Simulation summary

PBEsol predicts that a neutral In-on-Mg antisite in rhombohedral Ge1 In2 Mg1 O6 (space group No. 146) (40-atom supercell, elemental reference states) has a formation energy of 3.88 eV.
PBEsol predicts that orthorhombic Al1 Cs1 Se2 (space group No. 40) has a formation energy from the elements of -1.15 eV per atom.
HSE06 predicts that Ge substituting for Nb in KNbO3 (space group Amm2) (1 in 8) has a largest on-site spin moment of 0.176 μ_B.
HSE06 gives the tetragonal Ir4 Nb5 Pd1 (101) surface (space group No. 123) (5.6 Å thick film) (remark: doubtful: it includes the strain energy of another functional's geometry) a surface energy per unit area of 2.94 J/m2.
HSEsol gives the tetragonal Ga3 Rh1 Sr1 (100) surface (space group No. 107) (13.0 Å thick film) (remark: doubtful: it includes the strain energy of another functional's geometry) a surface energy per unit area of 1.06 J/m2.
GW (G0W0 from r²SCAN) predicts that a Rh atom occupying a Cu lattice site in hexagonal C1 Cu1 N1 S1 (space group No. 186) (5.56% Rh doping) has a calculated energy separation between the highest filled and lowest empty states of 1.570 eV.
r2SCAN gives the (110) surface of Co5Ga4Al (space group P4/mmm) (8.0 Å film) a surface energy per unit area of 1.81 J/m2.
LDA gives CaAu2SiS4 (space group I222) a calculated band gap of 1.09 eV.
HSE06 predicts that the (100) surface of SrCaNb2O6 (space group I-42m) (5.6 Å film) has a calculated band gap of 0.00 eV.
SevenNet-0 (machine-learned potential) predicts that rhombohedral Co1 Ga4 La1 Rh2 (space group No. 166) has an average volume per atom of 17.0 A^3/atom.
MS1 gives a freestanding sheet of orthorhombic Cr1 In1 S3 (space group No. 36) (1-layer) an IP of 6.48 eV.
HSE06 gives a neutral H interstitial in trigonal Pd1 Pt1 Sb2 (space group No. 164) (periodic cell with 36 atoms) a density of states within about 0.4 eV of the Fermi energy of 0.374 states/eV per atom.
HSE06 predicts that As substituting for Se (site 1 of 4) in Sc2GeSe4 (space group R3m) (1 in 16) (remark: doubtful: it includes the strain energy of another functional's geometry) has a substitution energy E_sub of 1.46 eV.
HSE06 predicts that Ga5AlPAs5 (space group Cm) has a calculated largest spacing between adjacent energy levels near the Fermi level of 1.648 eV and a calculated energy separation between the highest filled and lowest empty states of 1.648 eV.
LDA gives cubic Co1 U1 (space group No. 199) (remark: doubtful: it includes the strain energy of another functional's geometry) a formation energy from the elements of -0.30 eV per atom.
PBEsol gives the monoclinic potassium hexafluoroarsenate (001) surface (space group No. 12) (12.6 Å thick film) an IP of 9.65 eV.